First-principles data

Q: What does rSCAN give for trigonal Cs2RbSn3Br9 (P-3m1) (remark: doubtful: it includes the strain energy of another functional's geometry)?
A: The mixing energy relative to CsSnBr3 and RbSnBr3 in the Pm-3m structure is -0.041 meV per atom.